When monoclinic Am2OI3 (C2/m) is calculated with r2SCAN+rVV10, the computed band gap is 0.00 eV.